Simulation summary

CoKMnS3 in P21/m was studied in r²SCAN, where its Co quadrupolar coupling magnitude equals 45.7 MHz, its position of the highest-frequency peak in the cobalt NQR spectrum equals 9.30 MHz, its principal EFG component Vzz at the Mn site equals 0.84 ×10²¹ V/m², its EFG asymmetry parameter η at the Mn site equals 0.43, its Mn quadrupolar coupling magnitude equals 6.71 MHz and its position of the highest-frequency peak in the manganese NQR spectrum equals 1.94 MHz. Within r²SCAN, α-CrO4Sr2 in I4/mmm is found to have a mean Cr spin magnetic moment including the spin polarization it induces of 1.93 Bohr magnetons. Within r²SCAN+rVV10 shifted to the HSE06 gap, C13H8N4S4 in C2/c is found to have a direct absorption edge (α = 1 μm⁻¹) of 3.23 eV, a computed E_onset − Eg of 0.03 eV, a direct absorption edge (α = 10 μm⁻¹) of 3.34 eV, a direct-transition absorption coefficient α(589 nm) of 0.00 per μm and a theoretical maximum power conversion efficiency of a 0.5 μm thick solar cell from direct absorption of 2.6 %. Ni2ScSi4Y in Amm2 was studied in r²SCAN, where its free-carrier plasma frequency equals 4.61 eV, its Fermi velocity vF (rms) equals 6.03 ×10⁵ m/s, its ρ·λ equals 14.9 ×10⁻¹⁶ Ω m², its plasma frequency along the direction where it is lowest equals 3.87 eV, its maximum plasma energy ħω_p equals 4.96 eV and its ρ × λ (best axis) equals 13.2 ×10⁻¹⁶ Ω m².